Simulation summary

| Compound | Symmetry | System | Theory | Remark | VBM depth below vacuum [eV] |
|---|---|---|---|---|---|
| monoclinic Ga4SiO8(1 1 0) slab | C2/m | 8.5 Å slab | r2SCAN+D4 | - | 7.68 |
| Co2P2O7 | C2/m | (110) surface, 15.0 Å film | DFT-PBEsol | doubtful: the cell isn't fully relaxed | 5.73 |
| orthorhombic RbI3(0 0 1) slab | Pnma | 14.7 Å slab | DFT-PBEsol | - | 6.02 |
| ZrBrCl | - | 2D form | DFT-PBEsol | - | 4.41 |
| tetragonal Ag2HgSiSe4(1 0 0) slab | I-42m | 14.6 Å slab | HISS | - | 6.63 |
| rhombohedral K4BeP2(11-20) slab | R-3m | 13.8 Å slab | WC | - | 2.54 |
| hexagonal NiCl2 | P63mc | 2D form, layer number N = 1 | TASK | - | 7.39 |
| InAlTe3 | Cc | (010) surface, 6.4 Å film | TASK | - | 5.62 |
| monoclinic Tl2HgBr4(0 0 1) slab | C2/m | 14.8 Å slab | DFT (LDA) | - | 5.90 |
| trigonal RbFeMo2O8(10-10) slab | P-3 | 4.9 Å slab | hybrid DFT (HSE06) | not the ground state | 8.78 |
| rhombohedral KBS2(10-11) slab | R-3c | 10.7 Å slab | DFT (r2SCAN) | - | 5.34 |
| InGa3Se3S | - | neutral Se vacancy (next to 3 Ga) in a sheet, 48-atom cell | DFT-PBEsol | - | 5.58 |